Formula  System  Theory  Remark  Infrared intensity (per cell, field normal to the surface) [km/mol]
α-cristobalite SiO2(101) with 4.9 single silanols per nm²  band of the O-H stretch of hydrogen-bonded OH bonded to Si (one mode per cell) at the reacting site after the step O-H* + MoCl5 → O-MoCl4* + HCl, 1.6 nm² cell  rev-vdW-DF2  not checked against measurements; the product may have lower forms  67